Computed values

compound  system  functional  remark  result
SiO2(101) (α-cristobalite, 4.9 single silanols/nm²)  gain peak (mostly the O-H stretch of OH bonded to Si) in the infrared difference spectrum (after less before, reacting groups only, field normal to the surface, 20 cm-1 line width) of the step O-HfCl3* + NH3 → O-HfCl2(NH2)* + HCl (earlier: HfCl4 binds at O-H and loses Cl as HCl), 1.6 nm² per periodic cell  r²SCAN+rVV10  not checked against measurements; the product may have lower forms  infrared intensity per cell of a single line as high as the gain peak 6.1 km/mol
oxygen vacancy near the a-Al2O3/a-InGa3Zn2O8 interface  4.9 Å into the amorphous InGa3Zn2O8 from interface 1, total charge 0, reaction: the O vacancy + H2 → 2 H on its cations  RPBE  one path at one site in one model; not checked against measurements  forward activation energy 1.00 eV; ETS − EFS 1.06 eV; energy of the final state relative to the initial state -0.06 eV
tetragonal polymorph of ZrO2 (P42/nmc) with germanium replacing 6.25% of the host cations  polar-phase (001) in-plane lattice, ε∥ = -3%, this phase in its lowest-energy epitaxial orientation, single quasirandom Zr30Ge2O64 supercell  r²SCAN+rVV10  -  volumetric mass density 6.126 g cm⁻³; effective frequency of the polar phonons 251 cm-1
Al2O3(0001) (α phase, clean surface)  C atom (bonded to 3 H and N; C-N 1.47 Å; one of 5 alike) of intact adsorbed ZrCp(NMe2)3, adsorbate coverage of 0.73 per nm²  r²SCAN on r²SCAN+rVV10 geometries  partly dissociated, with a bond stretched by over 18%; at best metastable, as a reacted form is lower  Bader effective charge of carbon in the ground state 0.30 e; QTAIM charge of C in the presence of the core hole, including the hole's charge -0.80 e; gain in QTAIM electron population of the adsorbate due to the core hole (exaggerates the charge transfer) 0.12; initial-state ΔBE(C 1s) range across like atoms (max − min) 0.32 eV
a-In–Ga–Zn–O with cation ratio In:Ga:Zn = 2:1:1  O atom (bonded to 1 In, 1 Ga and 1 Zn; 3.98 Å from the defect) at an O vacancy (charge +2; the missing O was bonded to 2 In and 2 Zn; nearest metals Zn at 1.8 Å, Zn at 2.1 Å, In at 2.3 Å, In at 2.7 Å and Ga at 3.3 Å)  HSE06 on r²SCAN geometries  such values missed their lab check; a learned potential made the glass; includes a lasting rearrangement of the glass  oxygen-17 quadrupolar coupling C_Q 4.43 MHz
gas-phase dissociation InEtCl2 → InCl2 + C2H5  -  B2GP-PLYP-D3(BJ)//ωB97X-D3(BJ)  not checked against measurements  ΔE_diss(0 K) 2.45 eV
a-HfO2 slab with 6.7 surface OH per nm²  reaction O-H* + HfCp2Me2 → O-Hf(C5H5)2Me* + CH4 (HfCp2Me2 = bis(cyclopentadienyl)dimethylhafnium) at a full inhibitor layer of butanethiol (bound by BuSH + OH* → C4H9S* + H2O; 3.3 per nm²), in-plane cell area 1.19 nm²  r²SCAN+rVV10  not checked against measurements; a surface atom is drawn up, over an unknown barrier; one patch of a glass that a learned potential made  reaction energy from the separated reactants to the adsorbed products -0.43 eV
decomposition of surface-bound H2 to 2 surface-bound hydrogen atoms on Mo(110) already carrying 3.6 Br per nm²  slab cell with a surface area of 1.12 nm²  rev-vdW-DF2  not checked against measurements  energy of reaction with all species adsorbed separately -0.97 eV
amorphous InGaZnO4 (cooled at 270 K/ps)  O atom (bonded to 2 In, 1 Ga and 1 Zn; 3.66 Å from the defect) at an O vacancy (charge 0; the missing O was bonded to 2 In and 1 Ga; nearest metals In at 1.7 Å, In at 1.8 Å, Ga at 2.4 Å, Ga at 3.5 Å and In at 3.7 Å)  HSE06 on r²SCAN geometries  such values missed their lab check; a learned potential made the glass; includes a lasting rearrangement of the glass  oxygen-17 quadrupolar coupling C_Q 2.31 MHz
AlN(0001) surface with 75% of the surface Al sites terminated by OH and 25% by H2O  band of the O-H stretch of OH bonded to Al (2 modes per cell), 1.0 nm² per periodic cell  rev-vdW-DF2  the slab has an unscreened polarization field  intensity-weighted harmonic frequency ΣI_iω_i/ΣI_i 3654 cm-1
clean (110)-oriented NiAl surface  surface Al atom (bonded to 6 Ni and 2 Al, and to N of the adsorbate; 0.3 Å above the adsorbate-free surface's top heavy atom) beside intact adsorbed HNEt2, adsorbate coverage of 1.08 per nm²  r²SCAN+rVV10  -  length of the shortest aluminum–nickel bond 2.50 Å; largest bonded Al–Ni distance 2.74 Å; Al-Al bond length (min) 2.87 Å; d_max(Al–Al) 2.91 Å; Al–N bond length to the adsorbate 2.11 Å
gaseous MgMeCl  name: chloro(methyl)magnesium  binary-encounter-Bethe (BEB) theory on Hartree-Fock orbitals with an ωB97M-V threshold  not checked against measurements  total ionization cross section at an incident electron energy of 100 eV 8.58 Å²; total ionization cross section at an incident electron energy of 200 eV 6.47 Å²; total ionization cross section at an incident electron energy of 500 eV 3.64 Å²; total ionization cross section at an incident electron energy of 1000 eV 2.17 Å²